At the PBEsol level, the point defect Va(Pb) (q = 0) in Pb2ZrTiO6 in Amm2 (30 atoms/cell) shows a mean radial shift ⟨Δr⟩ of the defect's first neighbours (negative if inward) of 0.215 Å and a greatest distance moved by any host atom of 0.736 Å.